DFT results

formula & symmetry & case & method & PBE energy relative to the mixture of competing phases [meV per atom] \\
\hline
B2 C1 V2 & R$\bar{3}$m, no. 166 & compare: mixture & PBE against the same mixture & 99 \\
barium strontium vanadium oxide Ba$_{2}$SrV$_{2}$O$_{8}$ & R$\bar{3}$m, no. 166 & compare: mixture & PBE against the same mixture & 13 \\
titanium molybdenum silicide Ti$_{2}$MoSi$_{6}$ & C222, no. 21 & compare: mixture & PBE against the same mixture & -2 \\
niobium nickel boride NbNiB & Cmcm, no. 63 & compare: mixture & PBE against the same mixture & -3 \\
H1 N1 Zr1 & F$\bar{4}$3m, no. 216 & compare: mixture & PBE against the same mixture & 55 \\
H4 O4 Pb1 & Fdd2, no. 43 & compare: mixture & PBE against the same mixture & 53 \\
SmBi3 & Pm-3m & compare: mixture & PBE against the same mixture & 62 \\
F1 Lu1 O2 Pb1 & Pnma, no. 62 & compare: mixture & PBE against the same mixture & 38 \\
Rb2HfZr3O9 & R3m & compare: mixture & PBE against the same mixture & 27 \\